Simulation summary

Q: What does ωB97M-V/SMD//B3LYP-D4 give for the aqueous cleavage of the Si-C bond of SiF3-CH=CH2 (a cluster model of a low-k film, as made or after a plasma) by acid hydrolysis with H3O⁺ (explicit solvation by 3 further H2O, 1 mol dm⁻³ etchant, by an associative mechanism) (remark: this method missed its lab check; probably too high, as the hydronium must stay beside the bond)?
A: The Gibbs energy of the reactant complex relative to the separated reactants (25 °C) is 36.7 kJ/mol, the Gibbs energy of the intermediate relative to the separated reactants (adduct, 25 °C) is 56.6 kJ/mol, the Gibbs energy of the second transition state relative to the separated reactants (Si-O forms, Si-C breaks and 2 H transfers, 25 °C) is 148.4 kJ/mol and the Gibbs energy of the product complex relative to the separated reactants (25 °C) is -35.3 kJ/mol.

Task: estimate the r²SCAN result for Ca on Al's site next to Si on Al's site in wurtzite AlN (space group P63mc) (charge 0, C1 symmetry, local vibrational mode: the only one, mainly a stretch of N-Si) (remark: may lie within the host's longitudinal optical band).
Answer: harmonic wavenumber 923 cm-1 and harmonic wavenumber (³⁰Si in place of ²⁸Si at the defect's Si) 918 cm-1

Task: estimate the ωB97M-V/SMD//B3LYP-D4 result for hydrolysis of the Ge–O bond of Ge(OH)$_{3}$-OSiH$_{3}$ (a cluster model of SiGe oxide) in aqueous solution (+2 explicit H2O, pure H2O, associative) (remark: this method missed its lab check).
Answer: electronic energy of the reactant complex relative to the separated reactants -44.6 kJ/mol, electronic energy of the first transition state relative to the separated reactants (Ge-O forms) -30.0 kJ/mol, electronic energy of the first intermediate relative to the separated reactants (adduct) -39.4 kJ/mol, electronic energy of the second transition state relative to the separated reactants (2 H transfers) -4.2 kJ/mol, electronic energy of the second intermediate relative to the separated reactants (adduct) -5.1 kJ/mol and electronic energy of the third transition state relative to the separated reactants (2 H transfers) -1.2 kJ/mol

Q: What does r2SCAN+rVV10 on rescaled rev-vdW-DF2 geometries give for O in-diffusion at Si-terminated NbSi$_{2}$(10$\bar{1}$2) (adsorbed oxygen at 9.8 atoms per nm² (10 per cell), only the most loosely bound atom below the surface, moving from its most favorable site at most 2.15 Å deep to the most favorable one between 2.15 and 4.3 Å deep) (remark: not checked against measurements; the layer reconstructs the surface, and other reconstructions may be lower; metastable, as a structure with another adatom moved lies lower; not the effective barrier, as the route passes a lower minimum that would trap the atom)?
A: The energy of the saddle point relative to the starting site (without zero-point energy) is 3.49 eV.